FeCoNi in Amm2, orthorhombic, ε_biax = +3% in the (001) plane; EAM (force field) (remark: doubtful); strain energy E_s: 10.72 meV atom⁻¹; average of the two in-plane principal stresses (tension taken as positive): 1.528 GPa